Compound; Symmetry; Theory; Result
Ca3(SeO4)(TeO3)2; P21; r2SCAN; "mean Bader basin volume V_Bader of Ca 12.3 Å3; mean Bader basin volume V_Bader of Te 21.0 Å3; mean Bader basin volume V_Bader of Se 8.2 Å3; mean Bader basin volume V_Bader of O 16.3 Å3"
lithia; P4₂/mnm; r2SCAN; "mean Bader basin volume V_Bader of Li 3.2 Å3; mean Bader basin volume V_Bader of O 21.6 Å3"
ScInSe₃; Cmc2₁; r2SCAN+rVV10; "mean Bader basin volume V_Bader of Sc 10.8 Å3; mean Bader basin volume V_Bader of In 17.9 Å3; mean Bader basin volume V_Bader of Se 33.0 Å3"
Ba3IrO7; P4/mbm; r2SCAN; "mean Bader basin volume V_Bader of Ba 23.0 Å3; mean Bader basin volume V_Bader of Ir 9.5 Å3; mean Bader basin volume V_Bader of O 13.6 Å3"
Pd₂PtAg₂Au₂; C2/m; r2SCAN; "mean Bader basin volume V_Bader of Pd 15.5 Å3; mean Bader basin volume V_Bader of Pt 17.9 Å3; mean Bader basin volume V_Bader of Ag 14.8 Å3; mean Bader basin volume V_Bader of Au 17.8 Å3"
Sc2CrB6; Pbam; r2SCAN; "mean Bader basin volume V_Bader of Sc 9.2 Å3; mean Bader basin volume V_Bader of Cr 9.5 Å3; mean Bader basin volume V_Bader of B 9.3 Å3"
TlCrF₄; C2/c; r2SCAN+U; "mean Bader basin volume V_Bader of Tl 26.9 Å3; mean Bader basin volume V_Bader of Cr 7.5 Å3; mean Bader basin volume V_Bader of F 13.3 Å3"
gallium orthoniobate; I4₁md; r2SCAN; "mean Bader basin volume V_Bader of Ga 7.0 Å3; mean Bader basin volume V_Bader of Nb 8.8 Å3; mean Bader basin volume V_Bader of O 12.3 Å3"
AgNb(AsO₄)₂; P3̄m1; r2SCAN; "mean Bader basin volume V_Bader of Ag 18.5 Å3; mean Bader basin volume V_Bader of Nb 8.8 Å3; mean Bader basin volume V_Bader of As 7.5 Å3; mean Bader basin volume V_Bader of O 15.3 Å3"
Mo₃Rh₅; Amm2; r2SCAN; "mean Bader basin volume V_Bader of Mo 13.1 Å3; mean Bader basin volume V_Bader of Rh 14.9 Å3"
LaRh₂Al₂; P4/nmm; r2SCAN; "mean Bader basin volume V_Bader of La 21.2 Å3; mean Bader basin volume V_Bader of Rh 28.0 Å3; mean Bader basin volume V_Bader of Al 8.6 Å3"
Au₄In₂AlSn₃; P3m1; r2SCAN; "mean Bader basin volume V_Bader of Au 26.5 Å3; mean Bader basin volume V_Bader of In 20.9 Å3; mean Bader basin volume V_Bader of Al 11.4 Å3; mean Bader basin volume V_Bader of Sn 23.1 Å3"
Ba₂NpMoO₆; I4/m; r2SCAN+U; "mean Bader basin volume V_Bader of Ba 22.8 Å3; mean Bader basin volume V_Bader of Np 14.5 Å3; mean Bader basin volume V_Bader of Mo 12.0 Å3; mean Bader basin volume V_Bader of O 13.4 Å3"
Sc₃Zn₂Si₃; Cmcm; r2SCAN; "mean Bader basin volume V_Bader of Sc 12.0 Å3; mean Bader basin volume V_Bader of Zn 16.4 Å3; mean Bader basin volume V_Bader of Si 22.3 Å3"
Mg₂IrGa; P6₃/mmc; r2SCAN; "mean Bader basin volume V_Bader of Mg 6.4 Å3; mean Bader basin volume V_Bader of Ir 38.0 Å3; mean Bader basin volume V_Bader of Ga 18.7 Å3"
Ca2Pt4ZnSb3; P-4m2; r2SCAN; "mean Bader basin volume V_Bader of Ca 14.7 Å3; mean Bader basin volume V_Bader of Pt 25.9 Å3; mean Bader basin volume V_Bader of Zn 14.8 Å3; mean Bader basin volume V_Bader of Sb 22.4 Å3"
MgSiAsP; I2₁2₁2₁; r2SCAN; "mean Bader basin volume V_Bader of Mg 7.0 Å3; mean Bader basin volume V_Bader of Si 10.8 Å3; mean Bader basin volume V_Bader of As 35.8 Å3; mean Bader basin volume V_Bader of P 34.6 Å3"
Na3LiHf2Se6; C2/m; r2SCAN; "mean Bader basin volume V_Bader of Na 9.4 Å3; mean Bader basin volume V_Bader of Li 4.0 Å3; mean Bader basin volume V_Bader of Hf 13.3 Å3; mean Bader basin volume V_Bader of Se 36.0 Å3"
Na4Al3Si3O12I; P-43n; r2SCAN; "mean Bader basin volume V_Bader of Na 9.5 Å3; mean Bader basin volume V_Bader of Al 3.5 Å3; mean Bader basin volume V_Bader of Si 2.8 Å3; mean Bader basin volume V_Bader of O 19.9 Å3; mean Bader basin volume V_Bader of I 69.3 Å3"
GdRhI; P3̄m1; r2SCAN+rVV10; "mean Bader basin volume V_Bader of Gd 18.1 Å3; mean Bader basin volume V_Bader of Rh 22.4 Å3; mean Bader basin volume V_Bader of I 46.9 Å3"
Ni₅CoTe₁₂; C2/m; r2SCAN+rVV10; "mean Bader basin volume V_Bader of Ni 12.3 Å3; mean Bader basin volume V_Bader of Co 12.1 Å3; mean Bader basin volume V_Bader of Te 28.8 Å3"
NaUO(PO₄); C2/c; r2SCAN+U; "mean Bader basin volume V_Bader of Na 9.8 Å3; mean Bader basin volume V_Bader of U 17.6 Å3; mean Bader basin volume V_Bader of P 2.9 Å3; mean Bader basin volume V_Bader of O 17.5 Å3"
erbium stannate pyrochlore; -; r2SCAN; "mean Bader basin volume V_Bader of Er 12.8 Å3; mean Bader basin volume V_Bader of Sn 9.9 Å3; mean Bader basin volume V_Bader of O 13.2 Å3"
C₆H₅N₃O₄; P1̄; r2SCAN+rVV10; "mean Bader basin volume V_Bader of C 10.1 Å3; mean Bader basin volume V_Bader of H 4.9 Å3; mean Bader basin volume V_Bader of O 15.6 Å3; mean Bader basin volume V_Bader of N 8.3 Å3"